| Compound | Symmetry | Functional | Result |
|---|---|---|---|
| orthorhombic BeAl2Sn2N4 | No. 31 | PET-MAD, harmonic, on a structure that the potential relaxed and DFT didn't | MLIP-predicted lowest ω_opt(Γ) (< 0 if imaginary) 25 cm-1; highest Γ-point phonon frequency without LO-TO splitting (machine-learning potential) 850 cm-1; lowest cell-doubling zone-boundary phonon frequency (MLIP, imaginary modes shown as negative) -6 cm-1; highest phonon frequency from a machine-learned interatomic potential 882 cm-1 |
| orthorhombic SrMnGeO5 | No. 64 | PET-OMat, harmonic, on a structure that the potential relaxed and DFT didn't | MLIP-predicted lowest ω_opt(Γ) (< 0 if imaginary) 40 cm-1; highest Γ-point phonon frequency without LO-TO splitting (machine-learning potential) 789 cm-1; lowest cell-doubling zone-boundary phonon frequency (MLIP, imaginary modes shown as negative) 25 cm-1; frequency of the most unstable phonon mode with a machine-learned interatomic potential (negative, or 0 if all modes are stable) 0 cm-1; highest phonon frequency from a machine-learned interatomic potential 789 cm-1; first moment of the normalised phonon DOS from a machine-learned potential 357 cm-1 |